Simulation summary

r2SCAN+U predicts that Li2FeV(P2O7)2 (P1) has an E_f of -2.49 eV/atom. r²SCAN gives TiV2O6 (P2_1/m) an E_f of -2.80 eV/atom. r²SCAN gives PrZn3MnN4 (P3m1) a mean atomic volume of 12.8 Å^3/atom. r2SCAN+rVV10 predicts that SrHg2As2 (P-3m1) has an incompressibility of 53 GPa.